Crystal & Symmetry & Case & Theory & Remark & Result \\
\hline
zinc-blende InSb & F-43m & Pd on In's site & r2SCAN+rVV10 & - & r$_{min}$(Pd–Sb), charge state q = 0 2.59 Å; Pd displacement from the ideal lattice site, charge state 0 0.01 Å \\
reaction of Si(OH)F$_2$-OH with the H$_2$F$_3$⁻ ion in water that breaks the Si-O bond & - & extra explicit waters: 3, etchant: 1 M, mechanism: associative & r2SCAN-D4/SMD//B3LYP-D4 & this method missed its lab check & G$_{rel}$ of the product complex (25 °C, reference: infinitely separated reactants) -59.9 kJ/mol \\